## monoclinic ZrO2 (space group P21/c), Mo on Zr's site, charge +1, spin 1/2, about C1 symmetry
HSE06 results
total molybdenum spin population: 0.82 electrons
total oxygen spin population: 0.15 electrons
total zirconium spin population: 0.03 electrons